{"compound": "Ti-Zr-Co-Rh compound Ti4Zr2CoRh5", "space_group": "I4/mmm", "method": "r²SCAN", "remark": "doubtful: it includes the strain energy of another functional's geometry", "energy of mixing from Ti2ZrCo3 and Ti2ZrRh3 in the P4/mmm structure [meV/atom]": -22.04}
{"compound": "Ti-Zr-Co-Rh compound Ti2ZrCoRh2", "space_group": "I4mm", "method": "r²SCAN", "remark": "doubtful: it includes the strain energy of another functional's geometry", "energy of mixing from Ti2ZrCo3 and Ti2ZrRh3 in the P4/mmm structure [meV/atom]": -14.93}